{"compound": "Ti(N(CH3)2)2Cl2 adsorbed on Al-terminated γ-TiAl(110) precovered with 6.6 H per nm²", "system": "1.37 nm² cell", "method": "rev-vdW-DF2", "remark": "the layer rearranges into a lower form than its reference", "intra-adsorbate Ti–Cl bond length [Å]": 2.42}